DFT results

Task: estimate the r2SCAN meta-GGA result for FeNbAs2Cl2 [P-6m2] (no spin) (remark: doubtful: it includes the strain energy of another functional's geometry).
Answer: total energy with respect to the ferromagnetically initialised solution 173.2 meV per Fe atom